{"formula": "reaction HCOOH* → HCO* + OH* on Ru(0001) precovered with 1.3 PhEt per nm²", "case": "1.59 nm² cell, PhEt: ethylbenzene", "xc": "optB88-vdW//rev-vdW-DF2", "remark": "the same calculation in rev-vdW-DF2 missed its lab check on clean surfaces' barriers; an adsorbed state may be short-lived", "reverse barrier height, E_b,rev, from products at infinite separation on the surface [eV]": 0.84}
{"formula": "the reaction SiH4* + Br* → SiH3* + HBr* on Mo(110) precovered with 6.2 Br per nm²", "case": "1.12 nm² cell", "xc": "rev-vdW-DF2", "remark": "this method missed its lab check on clean surfaces' barriers; an adsorbed state may be short-lived; the barrier may be too high, as the path starts above the reactants' lowest state; only an estimate, as no saddle converged; further bonds break past the saddle", "reverse barrier height, E_b,rev, from products at infinite separation on the surface [eV]": 0.81}
{"formula": "the reaction Si3H8* → SiH3SiH2* + SiH3* on Si-terminated C54-TiSi2(111) precovered with 10.3 Cl per nm²", "case": "1.36 nm² cell", "xc": "r²SCAN+rVV10//rev-vdW-DF2", "remark": "the same calculation in rev-vdW-DF2 missed its lab check on clean surfaces' barriers; the surface itself rearranges; the layer rearranges into a higher form than its reference, and a lower one may exist; the layer rearranges into a lower form than its reference; the layer has a lower arrangement that the search missed; the saddle has no imaginary mode on a rigid slab; counts from the reactant's rearranged layer; the top may be too high, as its layer is in a higher form than the reactant's; may include a further rebuilding of the surface", "reverse barrier height, E_b,rev, from products at infinite separation on the surface [eV]": 2.42}
{"formula": "reaction HI* → H* + I* on Al-terminated θ-CuAl2(001) precovered with 10.9 F per nm²", "case": "surface cell area 1.46 nm²", "xc": "RPBE//rev-vdW-DF2", "remark": "the surface itself rearranges; the layer has a lower arrangement that the search missed; counts from the reactant's rearranged layer; the top may be too high, as its layer is in a higher form than the reactant's; the search may have missed a lower arrangement of the layer; may include a further rebuilding of the surface; only an estimate, as no saddle converged", "reverse barrier height, E_b,rev, from products at infinite separation on the surface [eV]": 2.09}
{"formula": "Langmuir–Hinshelwood step SiH4* + Cl* → SiH3* + HCl* on the (111) surface of Rh precovered with 6.0 Cl per nm²", "case": "surface cell area 1.01 nm²", "xc": "RPBE//rev-vdW-DF2", "remark": "a bond is so stretched that an adsorbate may be little more than its pieces; an adsorbed state may be short-lived", "reverse barrier height, E_b,rev, from products at infinite separation on the surface [eV]": 0.69}